Simulation summary

Crystal & Case & Method & Remark & Result \\
\hline
interstitial O at the coincidence interface of B20 CoSi(001) with Ti(0001) & one solute atom per 1.15 nm², matched at 6:15 surface cells, rotated by 0°, Ti strained by 3.4% and -0.5% & r²SCAN & not checked against measurements; an idealized interface, with no sites tried inside the Ti; the partner has distorted; may not be fully relaxed; the host has moments that may be an artifact; the interface was relaxed in a higher electronic state; the conductor would break within itself first & energy to move a solute from an interstitial site in bulk CoSi to the CoSi fracture surface (negative if bound) -4.05 eV \\
interstitial fluorine at the coincidence boundary between B20-type CoSi(001) and the Ti-terminated TiN(111) surface & one solute atom per 1.15 nm², matched at 6:15 surface cells, rotated by 0°, TiN strained by 1.5% and -2.4% & r²SCAN & not checked against measurements; an idealized interface, with no sites tried inside the TiN; may not be fully relaxed; the host has moments that may be an artifact; the interface was relaxed in a higher electronic state; the conductor would break within itself first & bulk-to-free-surface segregation energy of an interstitial solute, bulk CoSi to TiN fracture surface (negative ⇒ segregation favoured) -8.06 eV \\